Simulation summary

Calculations on Ga2TaPO8 in Cmmm (at 6 GPa) with vdW-DF-C09 yield a volume of 9.6 Å³ per atom.